DFT results

Cd3AsI3 [Amm2, #38] by r2SCAN+rVV10 -> net magnetic moment μ 0.0 μB/atom
ordered Ba0.5Sr0.5HgO2 [R3m, #160] by HSEsol -> net magnetic moment μ 0.0 μB/atom